DFT results

CuNiTi (No. 129) by r2SCAN meta-GGA → formation energy from the elements -0.31 eV/atom